Calculated properties

compound, symmetry, system, functional, theoretical bandgap [eV], expt.
ordered InAs₀.₄Sb₀.₆, R3m, "under biaxial strain of +1.5% in the (112̄0) plane, other dimensions fixed", r2SCAN0, 0.4, "unstrained InAs0.4Sb0.6 (alloy, F-43m): optical gap = 0.1 eV (298 K, approximate composition of gap minimum; may be raised by Moss-Burstein shift, optical absorption)"